fluorinated β-Ga₂O₃(010) surface carrying 2.9 terminal plus 8.7 bridging F per nm², Cl atom (in Cl3Hf; bonded to Hf, and to Ga of the surface) of reacted HfCl4 (split into Cl3Hf (on F and Ga) and Cl (on Ga)), adsorbed at a surface density of 0.73 × 10¹⁴ per cm² by r2SCAN+rVV10 (remark: the surface is metastable, as it has a lower form; other products may be lower) => bond distance R(Cl–Hf) 2.47 Å, r(Cl_ads–Ga_surf) 2.45 Å, z coordinate relative to the highest non-hydrogen atom of the slab without adsorbate 1.4 Å